Simulation summary

r²SCAN predicts that a Si DB (back bonds: 2 Ge, 1 O) near the HfO2/SiO2/Si0.75Ge0.25(001) interface (Si0.75Ge0.25 pseudomorphic to Si) (0.4 Å into the Si0.75Ge0.25 from interface 4, the lower (001) face of Si0.75Ge0.25 against SiO2, total charge 0, reaction: Si-H + H′2 → Si-H′ + HH′) (remark: one path at one site in one model; the reactants have a lower arrangement; the same calculation in HSE06 missed its lab check) has an E_IS − [E(neutral passivated site) + E(H2, gas)] of 0.51 eV.
HISS gives a near-interface N dangling bond back-bonded to three Ga atoms in Al2O3/GaN(0001) (1.1 Å into the GaN from interface 2, the N face, (000-1), of GaN against Al2O3, total charge 0, reaction: N-H + H′2 → N-H′ + HH′) (remark: one path at one site in one model; not checked against measurements) an E_IS − [E(neutral passivated site) + E(H2, gas)] of 1.33 eV, a saddle-point energy measured from the neutral passivated site and a gas-phase H2 molecule at infinite separation of 3.40 eV and an E_FS relative to isolated neutral passivated site + H2(g) of 1.33 eV.
r²SCAN predicts that a near-interface Si dangling bond backed by three Si, Al2O3 on Si(001) (0.9 Å into the Si from interface 1, the upper (001) face of Si against Al2O3, total charge 0, reaction: Si-H + H′2 → Si-H′ + HH′) (remark: one path at one site in one model; the same calculation in HSE06 missed its lab check) has an E_IS − [E(neutral passivated site) + E(H2, gas)] of 0.31 eV and an E_FS relative to isolated neutral passivated site + H2(g) of 0.31 eV.
RPBE predicts that an O-Hf2 dangling bond near the amorphous-HfO2/monolayer-WSe2 heterointerface (1.5 Å into the amorphous HfO2 from interface 1, total charge 0, reaction: O-H + H′2 → O-H′ + HH′) (remark: one path at one site in one model; not checked against measurements) has an E_IS − [E(neutral passivated site) + E(H2, gas)] of 0.37 eV, a saddle-point energy measured from the neutral passivated site and a gas-phase H2 molecule at infinite separation of 3.88 eV and an E_FS relative to isolated neutral passivated site + H2(g) of 0.42 eV.
HISS gives a silicon dangling bond with three oxygen back bonds near the interface between SiO2 and Si(001) (model 2) (2.6 Å into the amorphous SiO2 from interface 1, total charge 0, reaction: Si-H + H′2 → Si-H′ + HH′) (remark: one path at one site in one model; the same calculation in HSE06 missed its lab check) an E_IS − [E(neutral passivated site) + E(H2, gas)] of 0.00 eV, a saddle-point energy measured from the neutral passivated site and a gas-phase H2 molecule at infinite separation of 2.91 eV and an E_FS relative to isolated neutral passivated site + H2(g) of 0.04 eV.
r2SCAN+rVV10 gives a Si dangling bond (backed by three Si, a centre of the Pb family) near the interface of Si(001) surface covered with Si4O5N2 (0.9 Å into the Si from interface 1, total charge 0, reaction: Si-H + H′2 → Si-H′ + HH′) (remark: one path at one site in one model; the same calculation in HSE06 missed its lab check) an E_IS − [E(neutral passivated site) + E(H2, gas)] of 0.39 eV, a saddle-point energy measured from the neutral passivated site and a gas-phase H2 molecule at infinite separation of 2.42 eV and an E_FS relative to isolated neutral passivated site + H2(g) of 0.50 eV.
r²SCAN gives a Si dangling bond (backed by three Si, a centre of the Pb family) near the interface of Si(001) surface covered with Si2N2O (0.8 Å into the Si from interface 1, total charge 0, reaction: Si-H + H′2 → Si-H′ + HH′) (remark: one path at one site in one model; the same calculation in HSE06 missed its lab check) an E_IS − [E(neutral passivated site) + E(H2, gas)] of 0.56 eV, a saddle-point energy measured from the neutral passivated site and a gas-phase H2 molecule at infinite separation of 2.94 eV and an E_FS relative to isolated neutral passivated site + H2(g) of 0.46 eV.
r²SCAN predicts that a Ga dangling bond (backed by three N) near the interface of Al2O3 on Al0.25Ga0.75N(0001) (0.9 Å into the Al0.25Ga0.75N from interface 1, the Ga face, (0001), of Al0.25Ga0.75N against Al2O3, total charge 0, reaction: Ga-H + H′2 → Ga-H′ + HH′) (remark: one path at one site in one model; not checked against measurements) has an E_IS − [E(neutral passivated site) + E(H2, gas)] of 0.88 eV, a saddle-point energy measured from the neutral passivated site and a gas-phase H2 molecule at infinite separation of 1.99 eV and an E_FS relative to isolated neutral passivated site + H2(g) of 0.52 eV.